First-principles data

compound  case  theory  shortest C–Ru distance between the molecule and the surface (C in the molecule, Ru in the surface) [angstrom]  height of the precursor's Ru relative to the undisturbed layer's topmost non-H atom [angstrom]  adsorbate net charge from Bader analysis [e]
clean Ru(0001)  tricarbonyl(trimethylenemethane)ruthenium adsorbed on a full inhibitor layer of (dimethylamino)dimethyl(3,3,3-trifluoropropyl)silane (bound by SiMe2(C2H4CF3)(NMe2) → SiC7H15NF3* + ½ H2; 1.9 per nm²), less one molecule per cell,, slab cell with a surface area of 1.57 nm²  r2SCAN+rVV10  2.26  -1.3  -0.22